Simulation summary

formula & space group & case & method & remark & result \\
\hline
F-43m phase of ZnTe with Al-for-Zn substitution at 6.25% of the Zn positions (doping level 1.1×10²¹ cm⁻³) & - & periodically repeated neutral impurity, at the pure host's r2SCAN+rVV10 lattice constants, SOC not included & TASK on r2SCAN geometries & the same calculation in HSE06 missed its lab check & increase in the optical gap ΔE$_{g}$,opt (undoped host, rigid bands, equal electron density) 0.683 eV; optical mass for the same number of electrons added to the frozen bands of the undoped host 0.304 m₀; unscreened ħω_p (undoped host, rigid bands, same electron concentration) 2.25 eV \\
single Ni adatom on 3% biaxially tensile-strained Au(111) & - & - & transition-state theory on PBEsol with r2SCAN+rVV10's prefactor & not checked against measurements; functionals disagree on its spin; the prefactor is assumed, and may be tenfold off & per-path rate constant for adatom exchange with a surface atom at 25 °C 1.4e+08 s⁻¹; per-path rate constant for adatom exchange with a surface atom at 100 °C 1.1e+09 s⁻¹; per-path rate constant for adatom exchange with a surface atom at 250 °C 1.1e+10 s⁻¹; per-path rate constant for adatom exchange with a surface atom at 400 °C 4.2e+10 s⁻¹ \\
one additional Ar atom incorporated in an amorphous Ti$_{35}$Si$_{22}$N$_{43}$ matrix & - & mean over cells, most stable site half filled in equilibrium with ideal Ar gas & PBEsol on rescaled r2SCAN geometries & not checked against measurements; a most stable site has a host atom moved to another place, and a lower one may have been missed; a learned potential made the glass & lg(p$_{gas}$/bar) at 25 °C 38.2; lg(p$_{gas}$/bar) at 100 °C 31.8; lg(p$_{gas}$/bar) at 400 °C 20.5 \\
Al adatom on Re(0001) & - & - & r2SCAN+rVV10 & this method missed its lab check on barriers & lowest hopping diffusion barrier 0.254 eV \\
reaction Rh(hfac)(CO)2* → Rh(hfac)(CO)* + CO* on Rh(111) precovered with 2.5 CH3 per nm² & - & 1.57 nm² cell, hfac: hexafluoroacetylacetonate & rev-vdW-DF2 & this method missed its lab check on clean surfaces' barriers; the search may have missed a lower arrangement of the layer & reaction barrier measured from the adsorbed reactant 0.49 eV; TS energy vs. gas-phase reactant -2.97 eV; change in apparent activation energy relative to the clean surface, both measured from the gas phase 0.02 eV \\
reaction Al(CH3CH(CH2)CH3)(hfac)* → Al(CH3CH(CH2)CH3)* + hfac* on Al/Cu-terminated θ-CuAl2(101) & - & hfac: hexafluoroacetylacetonate & r2SCAN+rVV10//rev-vdW-DF2 & this method puts whole depositions too far uphill; the surface itself rearranges & reaction energy at infinite separation of the adsorbed species 0.83 eV \\
HZO (HfZrO$_{4}$) & No. 7 & Y–H defect pair (Y$_{\mathrm{Hf}}$–H$_{\mathrm{i}}$), polar orthorhombic, layer-by-layer Hf/Zr ordering on (001), defect charge 0 & r²SCAN & - & Bader charge on a single Hf atom at 4.1 Å from the defect centre 2.65 e; Bader charge on a single O atom at 4.7 Å from the defect centre -1.34 e; Bader charge on a single O atom at 4.9 Å from the defect centre -1.33 e \\
adsorbed Pt monomer on clean HfO$_{2}$($\bar{1}$11) (monoclinic phase) & - & - & PBEsol & the same calculation in r2SCAN+rVV10 missed its lab check on metal adatoms; the adatom is metastable, as it's lower once it enters or rearranges the surface & E$_{ads}$ (vs. isolated atom, negative = bound) -3.592 eV \\